Calculated properties

With DFT (PBEsol), we obtain for WCu3 (P63/mmc, hexagonal) (same cell size and shape as WIr3) a density of states within about 0.2 eV of the Fermi energy of 0.820 states/eV per atom. With r²SCAN-L, we obtain for SrAgGe3 (I4mm) a density of states within about 0.2 eV of the Fermi energy of 0.266 states/eV per atom. With mBEEF, we obtain for Ti2Si (Immm, orthorhombic) a density of states within about 0.2 eV of the Fermi energy of 0.659 states/eV per atom and an average v_F of 2.910 10⁵ m/s. With DFT (PBEsol), we obtain for TaIr2Cu (I4/mmm, tetragonal) a density of states within about 0.2 eV of the Fermi energy of 0.546 states/eV per atom, an average v_F of 5.275 10⁵ m/s, an arithmetic mean of the Voigt and Reuss shear moduli of 116.6 GPa, a VRH Young's modulus of 308.6 GPa, a stiffness matrix element C11 of 391.5 GPa and a stiffness matrix element C12 of 208.8 GPa. With DFT (PBEsol), we obtain for Pd2Ga3 (P-3m1, trigonal) a density of states within about 0.2 eV of the Fermi energy of 0.283 states/eV per atom. With optB88-vdW, we obtain for TaAuCo (P63/mmc) (remark: doubtful) a density of states within about 0.2 eV of the Fermi energy of 0.776 states/eV per atom. With PBEsol+SOC, we obtain for Ca2PtAuP2 (P-6m2, hexagonal) ((001) plane strained biaxially by +3%) a density of states within about 0.2 eV of the Fermi energy of 0.283 states/eV per atom. Calculations on TaC2 (P6/mmm, hexagonal) with DFT-LDA yield a density of states within about 0.2 eV of the Fermi energy of 0.457 states/eV per atom and an average v_F of 7.725 10⁵ m/s.